r²SCAN predicts that Cu1 Ni1 Ti2 (P4/mmm) has an E_form of -0.20 eV atom⁻¹. r2SCAN+U gives Cu3 Mn1 O12 Se4 (P-1) an E_form of -0.99 eV atom⁻¹. r²SCAN gives the 119Sn Mössbauer resonance in Ca2 Rh4 Sn3 (Cmce) a site-averaged isomer shift δIS (CaSnO3 or SnO2 reference) of 1.61 mm/s. r2SCAN+rVV10 gives Ce1 La1 Se4 Tl2 (P2/m) a density of states effective mass for electrons of 6.4 m0, a NC (300 K) of 4e+20 cm⁻³, a gap to the next-higher conduction band in the same spin channel of 0.00 eV, an E_CBM(opposite spin) − E_CBM of 0.40 eV, a hole density-of-states effective mass of 16 m0 and a valence-band effective DOS at 300 K of 1.6e+21 cm⁻³.